First-principles data

We ran vdW-DF2 on the (100) facet of orthorhombic AlPd5Mg2 (Pbam) (slab thickness = 8.1 Å) (remark: doubtful: it includes the strain energy of another functional's geometry) and found that its surface energy σ is 1.12 J/m².
We ran PBEsol+DMFT on Ti2VSi2Ge (Cmmm) and found that its largest local d moment surviving at long times in the paramagnet is 0.224 μB, its max. d-shell μ_inst is 1.835 μB and its mass enhancement m*/m is 1.195.
When the (11-20) facet of hexagonal AuSrAs (P63/mmc) (slab thickness = 4.5 Å) is calculated with DFT-PBEsol, the IP is 3.75 eV.
When orthorhombic AlPtRuMo5 (Pmm2) is calculated with v2-sregTM, the electronic DOS in a window of about ±0.4 eV centered on the Fermi energy is 0.618 states/eV per atom.